{"compound": "*HCN → *CH + *N on Ru(0001) predosed with nitrogen to 5.9 atoms nm⁻²", "system": "1.02 nm² cell", "method": "RPBE//rev-vdW-DF2", "remark": "the barrier may be too high, as the path starts above the reactants' lowest state; any barrier to entering the layer is left out", "energy of the transition state relative to the gas-phase reactant [eV]": 0.81}
{"compound": "reaction Mo(CH2CHCH2)Cp(CO)2* → Mo(cyclo[CCHCHCHCH])(CH2CHCH2)(CO)2* + H* on Mo(110) precovered with 1.7 CH2CHCH2 per nm²", "system": "1.75 nm² cell", "method": "rev-vdW-DF2", "remark": "this method missed its lab check on clean surfaces' barriers", "energy of the transition state relative to the gas-phase reactant [eV]": -3.66, "energy of the transition state less that on the clean surface, both relative to the gas [eV]": 0.56}
{"compound": "reaction Rh(acac)3* → Rh(CH3C(O)CHC(CH2)O)(acac)2* + H* on Rh(111) precovered with 7.6 H per nm²", "system": "1.57 nm² cell, acac: acetylacetonate", "method": "RPBE//rev-vdW-DF2", "remark": "any barrier to entering the layer is left out", "energy of the transition state relative to the gas-phase reactant [eV]": 2.64}
{"compound": "SiBrI3(ads) → SiI3(ads) + Br(ads) on Si-terminated C54-phase TiSi2(111)", "method": "RPBE//rev-vdW-DF2", "remark": "only an estimate, as no saddle converged", "energy of the transition state relative to the gas-phase reactant [eV]": 0.52}